{"formula": "the reaction SiH2I2* → SiHI2* + H* on Ni-terminated δ-Ni2Si(100) (axes b < a < c) precovered with 5.7 CO per nm²", "case": "1.05 nm² cell", "xc": "RPBE//rev-vdW-DF2", "remark": "not checked against measurements; the layer rearranges into a higher form than its reference, and a lower one may exist; it may split as it lands", "surface reaction energy ΔE, each adsorbate in its own cell [eV]": -0.16}
{"formula": "the reaction NH* + O* → OH* + N* on Sc/Si-terminated ScSi(010) (axes c < a < b)", "xc": "RPBE//rev-vdW-DF2", "remark": "not checked against measurements", "surface reaction energy ΔE, each adsorbate in its own cell [eV]": 0.14}